Computed values

Al₄As₃P (No. 215) by DFT (PBEsol) => volume 22.2 Å³ per atom
K₃P (potassium phosphide) (No. 194), (0001) face, 20.3-Å-thick slab by r2SCAN meta-GGA (remark: doubtful: it includes the strain energy of another functional's geometry) => surface energy 0.25 J/m²
LiMgH₃ (No. 161) by DFT-LDA => calculated smallest direct gap 3.973 eV
In₂PAs (No. 115) by DFT (PBEsol) => calculated gap between filled and empty levels 0.000 eV